r2SCAN+rVV10 run on Y6AlTe2 [No. 189] finished: Y–Al nearest-neighbor distance = 2.95 Å, Y–Te nearest-neighbor distance = 3.16 Å
r²SCAN run on Mo4Rh3Ir2 [C2/m] finished: Mo–Rh nearest-neighbor distance = 2.69 Å, Mo–Ir nearest-neighbor distance = 2.70 Å
r²SCAN run on In2GaSn2 [No. 12] finished: Ga–Sn nearest-neighbor distance = 2.99 Å, In–Ga nearest-neighbor distance = 3.05 Å
r²SCAN run on MnAl10 [No. 227] finished: Mn–Al nearest-neighbor distance = 2.53 Å, shortest Al–Al bond length = 2.65 Å
r2SCAN+U run on MoO(SO4) [No. 2] finished: S–O nearest-neighbor distance = 1.46 Å, Mo–O nearest-neighbor distance = 1.81 Å
r²SCAN run on TaPd2Au2 [No. 12] finished: Ta–Pd nearest-neighbor distance = 2.76 Å, shortest Au–Au bond length = 2.80 Å
r²SCAN run on Li2Zr(PO4)2 [No. 147] finished: P–O nearest-neighbor distance = 1.47 Å, Li–O nearest-neighbor distance = 1.80 Å, Zr–O nearest-neighbor distance = 2.10 Å
r²SCAN run on RbKRuO4 [No. 11] finished: Ru–O nearest-neighbor distance = 1.77 Å, K–O nearest-neighbor distance = 2.66 Å, Rb–O nearest-neighbor distance = 2.90 Å